DFT results

Mo$_2$NbSb in P4$_2$/mmc by DFT (PBEsol) => lowest optical phonon at the zone centre (negative if imaginary) 109.8 cm⁻¹, resistivity from phonons at 300 K (in the basal plane) 18.00 μΩ cm, resistivity from phonons at 300 K (along c) 17.19 μΩ cm, electron-phonon coupling constant λ 0.485, electrons' mean free path at 300 K 5.911 nm
Au$_2$Ge$_2$BiSb in Pm, -0.5% uniaxial strain along [001] by DFT (r2SCAN) => lowest optical phonon at the zone centre (negative if imaginary) 37.73 cm⁻¹
In3Al4Sb7 in R3m by DFT (r2SCAN) => lowest optical phonon at the zone centre (negative if imaginary) 24.62 cm⁻¹, mean lattice thermal conductivity at 300 K 15.50 W/(m K), lattice thermal conductivity across the c axis at 300 K 18.07 W/(m K), lattice thermal conductivity along the c axis at 300 K 10.34 W/(m K), mean lattice thermal conductivity at 300 K with a single isotope of each element 15.70 W/(m K)
PbZrO3 in P21/m by DFT (PBEsol) => lowest optical phonon at the zone centre (negative if imaginary) 47.59 cm⁻¹, mean electronic relative permittivity 6.463, long-wavelength refractive index (mean over directions) 2.542 [lab value: PbZrO3 (Pbam): electronic permittivity = 4.8, refractive index = 2.18 (at 589 nm, middle principal value)]
hexagonal InGaO$_3$ in P6$_3$/mmc, -2.25% uniaxial strain along [11-20] by r²SCAN+D4 => lowest optical phonon at the zone centre (negative if imaginary) 85.21 cm⁻¹, mean electronic relative permittivity 4.053, long-wavelength refractive index (mean over directions) 2.013
Au$_2$AgZn in P4/mmm, at 6 GPa by PET-OMat-S (machine-learned potential) => lowest optical phonon at the zone centre (negative if imaginary) 65.84 cm⁻¹
φ-AgIn2 in I4/mcm, -3% biaxial strain in the (001) plane by hybrid DFT (HSE06) => lowest optical phonon at the zone centre (negative if imaginary) 50.50 cm⁻¹
NaLa$_2$RuO$_6$ in C2/m by DFT (PBEsol) (remark: not the ground state) => lowest optical phonon at the zone centre (negative if imaginary) 76.54 cm⁻¹